ZnNiRhSc in No. 216 / DFT (r2SCAN) / lowest q = 0 optical phonon frequency ν_opt (minus sign if imaginary) 163.9 cm^-1
CrB-type ScSi, -3% uniaxial deformation along [010], cell otherwise fixed / HISS / lowest q = 0 optical phonon frequency ν_opt (minus sign if imaginary) 209.9 cm^-1